DFT results

## Y3ZnGa3Ge2 in No. 189
PBEsol results
ΔH_f: -0.7 eV per atom

## La2Pt3Si in No. 25
HSE06 results
ΔH_f: -1.2 eV per atom

## Pb2Sn2SeSTe2 in No. 6
PET-MAD-S 1.6 (machine-learned potential) results
ΔH_f: -0.5 eV per atom

## TiSnSeTe3 in P3m1
LDA results
ΔH_f: -0.3 eV per atom

## Al5Bi2AsSb2 in No. 160
HSE06 results
ΔH_f: -0.2 eV per atom

## Ag2Sb in No. 225
AM05 results
remark: doubtful: it includes the strain energy of another functional's geometry
ΔH_f: 0.1 eV per atom

## BaAuIn in No. 187
PET-MAD-S 1.6 (machine-learned potential) results
ΔH_f: -0.7 eV per atom

## Zr2Cu3In2 in No. 166
SevenNet-l3i5 (machine-learned potential) results
ΔH_f: -0.1 eV per atom

## PtMnS4 in P2/m
HSE06 results
remark: not the ground state; doubtful: it includes the strain energy of another functional's geometry
ΔH_f: -0.5 eV per atom

## Sn4Zn2S3Se3 in No. 156
PET-OMAD-S (machine-learned potential) results
ΔH_f: -0.4 eV per atom

## Al3BP4 in No. 160
HSE06 results
ΔH_f: -0.5 eV per atom

## Ni3Si in Pm-3m
HSE06 results
remark: doubtful: it includes the strain energy of another functional's geometry
ΔH_f: -0.4 eV per atom
measured: formation enthalpy -35.5 kcal/mol (β', cubic)

## CdAl2Te4 in P4/nbm
LDA results
remark: doubtful: it includes the strain energy of another functional's geometry
ΔH_f: -0.2 eV per atom

## TaNbZn2 in No. 123
PET-OMat-S (machine-learned potential) results
ΔH_f: 0.0 eV per atom

## Y4CuIr3 in No. 229
PET-OMAD-S (machine-learned potential) results
ΔH_f: -0.7 eV per atom

## Y3AuAl3Si2 in No. 189
PET-OMat-S (machine-learned potential) results
ΔH_f: -0.7 eV per atom

## Rb5BrI4 in I4/mmm
rSCAN results
remark: doubtful: it includes the strain energy of another functional's geometry
ΔH_f: -1.8 eV per atom

## Na2PdF3Br in Amm2
SevenNet-0 (machine-learned potential) results
ΔH_f: -1.8 eV per atom

## Pd2Cu2Sn in No. 107
MACE-MPA-0 (machine-learned potential) results
ΔH_f: -0.2 eV per atom

## W2VS3Se3 in No. 8
HSE06+D3(BJ) results
remark: doubtful: it includes the strain energy of another functional's geometry
ΔH_f: -0.8 eV per atom

## CdZn2S2Se in No. 160
PBEsol+D3(BJ) results
ΔH_f: -0.7 eV per atom

## Hf3C2N in No. 139
r²SCAN results
ΔH_f: -1.5 eV per atom

## LiScTe2 in R-3m
rSCAN results
remark: doubtful: it includes the strain energy of another functional's geometry
ΔH_f: -1.4 eV per atom

## KLu2NbO6 in No. 146
HSE06 results
ΔH_f: -3.1 eV per atom